Simulation summary

crystal & case & theory & remark & ¹⁷O quadrupolar coupling constant C_Q [MHz] & quadrupole asymmetry parameter η \\
\hline
a-InGaZnO4 obtained at a quenching rate of 270 K ps⁻¹ & O atom (neighbours Ga at 1.77 Å (which has 4 O), Ga at 1.86 Å (4 O), In at 2.10 Å (5 O); 3.3 Å from the defect) at an O vacancy (charge +2; the missing O was bonded to 1 In and 2 Ga; nearest metals Ga at 2.1 Å, In at 2.2 Å, Ga at 2.4 Å, Zn at 3.0 Å and Ga at 3.0 Å) & DFT-r2SCAN & such values missed their lab check; a learned potential made the glass; includes a lasting rearrangement of the glass & 5.84 & 0.70 \\